Calculated properties

Task: estimate the PBEsol result for Mo replacing Ti (14-fold site) in Ti3SiC (Cmcm) (1/18 substitution).
Answer: energy of substitution 0.5 eV

Task: estimate the r2SCAN result for S replacing Cl in La3Ga4Cl (I4/mcm) (1/4 substitution).
Answer: energy of substitution -0.7 eV

Q: What does r2SCAN give for Ta replacing Ca in CaMgLa2 (P4/mmm) (1/8 substitution)?
A: The energy of substitution is 2.3 eV.

Q: What does HSE06 give for the neutral Y vacancy in Mg3Y3PdCuAl (P3) (27-atom supercell)?
A: The DOS within ~0.4 eV of E_F is 0.595 states/eV per atom.

Q: What does HSE06 give for P replacing Te (next to 6 Ca) in SrCa2Te3 (P-3m1) (8.33% P substitution)?
A: The a-axis length is 4.588 Å, the unit-cell parameter c is 11.04 Å, the doped-site bond distance d_avg, averaged over the 6 nearest neighbours is 3.099 Å and the volumetric strain based on volume per atom is -1.636 %.

Task: estimate the r2SCAN result for the (010) Cu2NiO3 surface (Pmmn) (film thickness 4.7 Å) (remark: not the ground state).
Answer: DOS within ~0.2 eV of E_F 0.625 states/eV per atom and spin polarisation of the electronic states near the Fermi level 3.86 %

Task: estimate the PBEsol result for the (100) Y5TeSe5 surface (C2/m) (film thickness 12.2 Å).
Answer: DOS within ~0.2 eV of E_F 0.500 states/eV per atom

Task: estimate the optB88-vdW result for Pt5S2Se3Te5 (P3m1).
Answer: DOS within ~0.4 eV of E_F 0.345 states/eV per atom